crystal, symmetry, system, method, remark, valence band maximum below the vacuum level [eV]
tetragonal Bi4 F2 O1 Sr8, No. 139, "(001) facet, terminated by Sr over Bi, from the bulk band edges", HSE06, -, 3.17
trigonal Ba5 Nb4 O15, No. 164, "(01-11) facet, terminated by O over Ba, from the bulk band edges", r2SCAN, -, 3.82
Cu2HgSiTeS3, Cm, "(010) surface, ending in CuS over HgSiTeS, from the bulk band edges", r2SCAN, -, 5.42
cubic RbMnCl3, -, "(210) facet, terminated by half a layer of RbCl over MnCl2, from the bulk band edges", r2SCAN+U, -, 7.16
Zn2InTaN4, Pmn21, "(120) surface, ending in ZnN over In, N and ZnN, from the bulk band edges", r2SCAN, -, 5.55
FeRuO4, P21/c, "(11-1) surface, ending in O over FeRuO2, from the bulk band edges", r2SCAN, -, 6.60
triclinic H10 Mn3 N4 O2 S8 Sb4, No. 2, "(001) facet, terminated by Sb over S, S, Sb and S, from the bulk band edges", r2SCAN+rVV10, -, 5.31
Ba8ZrTi7O24, I4mm, "(110) surface, ending in half a plane of O over Ba4Ti4O4, from the bulk band edges", r2SCAN, -, 5.24
cubic Y2O3, Ia-3, "(110) surface, ending in YO2 over O, 2 Y, O, YO2 and YO3, from the bulk band edges", HSE06, -, 5.98
rhombohedral C4 Ca1 O12 Zn3, No. 155, "(11-23) facet, terminated by O (out of 3 O) over half a layer of Zn, C, 2 O, half a layer of O, O, ZnC (out of ZnC2), 3 O, half a layer of O and C, from the bulk band edges", HSE06, -, 8.01
DyMoO4Cl, C2/m, "(001) surface, ending in O over Mo, from the bulk band edges", HSE06, 4f levels left out, 8.78
tetragonal I1 Se2 Tl5, No. 140, "(101) facet, terminated by half a layer of Tl over Se, from the bulk band edges", r2SCAN+rVV10, -, 4.12
cubic Al1 Cr5 Se8, No. 216, "(111) facet, terminated by half a layer of Cr over Cr and 4 Se, from the bulk band edges", HSE06, -, 5.21
omeiite (OsAs2), Pnnm, "(010) surface, ending in As over Os, from the bulk band edges", r2SCAN, -, 5.54
tetragonal Ca1 O2 S1 Sn1, No. 99, "(100) facet, terminated by SnOS over CaO, from the bulk band edges", r2SCAN, -, 6.87
triclinic C10H13O11Pr, No. 2, "(111) facet, terminated by H over H2O, from the bulk band edges", r2SCAN+rVV10, 4f levels left out, 6.64